Simulation summary

With r2SCAN+rVV10, we obtain for SiSn in P63mc (remark: doubtful: it includes the strain energy of another functional's geometry) an energy of formation of 0.2 eV per atom.
With PBEsol, we obtain for CSi3O8 in C2 an energy of formation of -2.4 eV per atom.